With HSE06, we obtain for the aluminum-oxygen pair (Al$_{\mathrm{Y}}$–O$_{\mathrm{i}}$) in bixbyite Y$_{2}$O$_{3}$ (charge +1, spin 1/2, on the Y site with 6 O at a mean 2.28 Å, about C1 symmetry, nucleus: Y with 6 O at 2.22 to 2.36 Å, 2.32 Å from the atom with the most spin) (remark: this charge is never the stable one) a local spin population from Voronoi analysis of -0.007 electrons, a s-orbital spin population in the atom's PAW sphere of -0.001 electrons, an integrated p spin density inside the atomic PAW sphere of -0.004 electrons and an integrated d spin density inside the atomic PAW sphere of -0.008 electrons.

With binary-encounter-Bethe (BEB) theory on G0W0 levels//ωB97X-D3(BJ), we obtain for gaseous SiH(vinyl) (name: hydrido(vinyl)silicon) (remark: this method missed its lab check) a total electron-impact ionization cross section at the peak of 9.61 Å².